Calculated properties

Formula & Symmetry & Method & Net moment [μB/atom] \\
\hline
orthorhombic RbGdSiS4 & Pnma & r2SCAN+rVV10 & 0.00 \\
triclinic TlPdH2F8 & P-1 & r2SCAN+rVV10 & 0.00 \\